L12 MnPt3 (space group Pm-3m); HSE06; magnetic moment 1.27 μB per atom [experiment: saturation moment per atom 1.03 μB (Cu3Au type, 77 K)]
AlO4VZn (space group Imma, no. 74); AM05+U; magnetic moment 0.29 μB per atom
FeNbO6Pb2 (space group Fm-3m, no. 225); PBEsol (remark: not the ground state; doubtful: two programs disagree under PBEsol); magnetic moment 0.49 μB per atom
CdHgMn2S3Se (space group Pm, no. 6), with the lattice vectors of Zn2CdHgS3Se; PBEsol; magnetic moment 1.25 μB per atom
MnO4W (space group P-1, no. 2), with the lattice vectors of CuWO4; BEEF-vdW; magnetic moment 0.83 μB per atom
CaMgVI6 (space group P312), +2% biaxial strain in the (0001) plane, other dimensions held; HSE06+D3; magnetic moment 0.33 μB per atom
Fe5Si (space group C2/m, no. 12); r2SCAN; magnetic moment 2.08 μB per atom
As2Cu2EuSr (space group P-3m1, no. 164); optB86b-vdW+U; magnetic moment 1.17 μB per atom
MnP2V3 (space group I4mm, no. 107); LDA; magnetic moment 0.51 μB per atom
Ba2CrO5SV (space group I4mm, no. 107); HSE06 (remark: not the ground state); magnetic moment 0.30 μB per atom
Hf2N3V (space group Immm, no. 71); BEEF-vdW; magnetic moment 0.30 μB per atom
Na3O4U (space group I4/mmm, no. 139); HSE06; magnetic moment 0.12 μB per atom
hexagonal InFeO3 (space group P63/mmc); LDA (remark: not the ground state); magnetic moment 0.54 μB per atom
O4TaV (space group I4_1md, no. 109); optB86b-vdW; magnetic moment 0.33 μB per atom
CoI6Sr2 (space group C2/m, no. 12); HSE06; magnetic moment 0.33 μB per atom
ScTiAg2 (space group Pmma); PBEsol (remark: doubtful); magnetic moment 0.22 μB per atom
CuGdO2 (space group P6_3/mmc, no. 194); BLYP+U; magnetic moment 1.75 μB per atom
BCo (space group P6_3/mmc, no. 194), with the lattice vectors of IrB; r2SCAN (remark: doubtful: the run may have ended in a false, metastable or unconverged electronic or spin state); magnetic moment 0.43 μB per atom
Fe3V (space group Pm-3m, no. 221), [111] axis strained uniaxially by -0.5%; LDA (remark: doubtful); magnetic moment 1.00 μB per atom
Au2InNi (space group P4/mmm, no. 123), with the lattice vectors of PdAu2In; vdW-DF-C09; magnetic moment 0.00 μB per atom
Co2InTi (space group Fm-3m, no. 225), with the lattice vectors of HfCo2In; OFR2; magnetic moment 0.27 μB per atom
Cr2InGaO6 (space group Pm); PBEsol; magnetic moment 0.60 μB per atom
TaCo3 (space group I4/mmm); PBEsol+SOC; magnetic moment 0.56 μB per atom
Cr3Cu2 (space group I4/mmm), at 4 GPa; PBEsol+SOC (remark: doubtful); magnetic moment 0.62 μB per atom
Ba3IrO6 (space group C2/m, no. 12); optPBE-vdW (remark: not the ground state); magnetic moment 0.30 μB per atom
Mn4SSe3 (space group Cm); HSE06 (remark: not the ground state); magnetic moment 2.50 μB per atom
CoIrTa10 (space group C2/m, no. 12); SCAN+rVV10; magnetic moment 0.07 μB per atom
FeNi6Sb (space group Cmmm, no. 65); vdW-DF2; magnetic moment 0.53 μB per atom
AuNi4 (space group R-3m, no. 166), under an applied pressure of 4 GPa; HSEsol (remark: doubtful: the cell isn't fully relaxed); magnetic moment 0.70 μB per atom
CoO3Ta (space group R-3, no. 148), with the lattice vectors of CoVO3; HSE06; magnetic moment 0.40 μB per atom
Ni3Ti (space group Pm-3m, no. 221), with the lattice vectors of TiIr3; TM; magnetic moment 0.00 μB per atom
Be3Fe (space group P4/mmm, no. 123), [110] axis strained uniaxially by +1.6%; r2SCAN (remark: not the ground state); magnetic moment 0.00 μB per atom